Simulation summary

crystal; space group; system; theory; remark; result
cubic ZrOS; F-43m; -; PBEsol; -; directionally averaged hole effective mass (harmonic mean) 0.569 mₑ
monoclinic KH2PO3S; Cm; +3% biaxial strain in the (100) plane, other dimensions held; PBE; doubtful; directionally averaged hole effective mass (harmonic mean) 8.568 mₑ
cubic BiLiCs2Br6; Fm-3m; +0.5% uniaxial strain along [111]; GLLB-SC; -; directionally averaged hole effective mass (harmonic mean) 1.565 mₑ
BiSc2SbSe4Te2; -; ultrathin sheet, -2% biaxial strain in its plane; PBEsol; -; "directionally averaged hole effective mass (harmonic mean) 0.399 mₑ; strain energy 6.820 meV atom⁻¹; average in-plane stress (tensile positive) -1.945 N/m"
anhydrite II (CaSO4); -; +1% biaxial strain in the (100) plane, other dimensions held; optB88-vdW; -; "directionally averaged hole effective mass (harmonic mean) 3.211 mₑ; strain energy 1.521 meV atom⁻¹; average in-plane normal stress (+ tensile, − compressive) 1.823 GPa"
monoclinic ZnMgCl4; C2/m; +1.6% biaxial strain in the (100) plane, other dimensions held; PBE+D3(BJ); doubtful; directionally averaged hole effective mass (harmonic mean) 1.929 mₑ
CdI2; -; ultrathin sheet; r²SCAN; doubtful; directionally averaged hole effective mass (harmonic mean) 0.710 mₑ
monoclinic ZnMgO2; Pm; +2.25% shear strain between [001] and [010]; PBEsol; doubtful; directionally averaged hole effective mass (harmonic mean) 0.776 mₑ
MgZrTa2O8; Cm; +2% biaxial strain in the (001) plane; PBE; doubtful; directionally averaged hole effective mass (harmonic mean) 1.349 mₑ
rhombohedral Pb5SSe2Te2; R3m; -; PBEsol; doubtful; directionally averaged hole effective mass (harmonic mean) 0.107 mₑ
orthorhombic Zr2SrBaO6; Imm2; -; revPBE; doubtful; directionally averaged hole effective mass (harmonic mean) 2.551 mₑ
tetragonal Zn4MgO5; I-4m2; -; LAK; -; directionally averaged hole effective mass (harmonic mean) 0.844 mₑ
B2 NaI; -; -; PBE; -; directionally averaged hole effective mass (harmonic mean) 0.781 mₑ
monoclinic SnCSi2O8; C2; +3% biaxial strain in the (010) plane; PBE+D3(BJ); doubtful; directionally averaged hole effective mass (harmonic mean) 3.446 mₑ
Al2MgO4 spinel; -; -; PBEsol; -; directionally averaged hole effective mass (harmonic mean) 2.712 mₑ
α-MgH2; -; at 8 GPa; PBE+D4; -; directionally averaged hole effective mass (harmonic mean) 0.946 mₑ
cubic SnO2; Fd-3m; -; optB88-vdW; doubtful; directionally averaged hole effective mass (harmonic mean) 2.602 mₑ
rhombohedral BiLi2SbO6; R3; -; PBEsol; doubtful; directionally averaged hole effective mass (harmonic mean) 3.314 mₑ
tetragonal SrBaO4; I422; -; PBEsol; -; directionally averaged hole effective mass (harmonic mean) 1.222 mₑ
triclinic PtZrS4; P-1; -; PBE+D3(BJ); -; "directionally averaged hole effective mass (harmonic mean) 0.843 mₑ; VRH shear modulus G 17.72 GPa; E_VRH 45.90 GPa; maximum zone-centre phonon frequency ω_max of the modelled cell 370.8 cm⁻¹; ΔE vs. P2/m order -33.59 meV atom⁻¹; Poisson's ratio (Voigt–Reuss–Hill average) 0.295"
rhombohedral GaTlZnO4; R3m; at 4.5 GPa; SCAN; -; directionally averaged hole effective mass (harmonic mean) 0.894 mₑ
trigonal Y2GaN3; P3m1; -; LDA; -; directionally averaged hole effective mass (harmonic mean) 2.227 mₑ
monoclinic ScB7N8; Cm; -; LDA; doubtful; directionally averaged hole effective mass (harmonic mean) 1.620 mₑ
triclinic Zr3Se2S4; P-1; +1% biaxial strain in the (001) plane; optB88-vdW; -; directionally averaged hole effective mass (harmonic mean) 0.702 mₑ
monoclinic HfSSe; C2/m; +2.25% shear strain between [010] and [001]; optB88-vdW; -; "directionally averaged hole effective mass (harmonic mean) 0.272 mₑ; strain energy 2.081 meV atom⁻¹; stress in shear 1.244 GPa"
cubic Al3GaN4; P-43m; +0.8% biaxial strain in the (001) plane; PBE+D3; -; directionally averaged hole effective mass (harmonic mean) 0.628 mₑ
cubic TiPbO3; Pm-3m; at 5 GPa; LDA (VWN); -; directionally averaged hole effective mass (harmonic mean) 0.392 mₑ
monoclinic AlScO3; C2/m; -1.5% biaxial strain in the (001) plane; PBEsol; -; directionally averaged hole effective mass (harmonic mean) 2.012 mₑ
NaCl-type CsF; -; at 3 GPa; LDA; -; directionally averaged hole effective mass (harmonic mean) 1.522 mₑ
rhombohedral CaCN2; R-3m; -0.5% biaxial strain in the (0001) plane; PBEsol; -; "directionally averaged hole effective mass (harmonic mean) 0.816 mₑ; strain energy 0.320 meV atom⁻¹; average in-plane normal stress (+ tensile, − compressive) -0.553 GPa"
hexagonal Ca2SbBr; P-6m2; -; PBE; -; directionally averaged hole effective mass (harmonic mean) 0.781 mₑ
tetragonal TiHfO4; P-421m; -; r²SCAN; -; directionally averaged hole effective mass (harmonic mean) 2.376 mₑ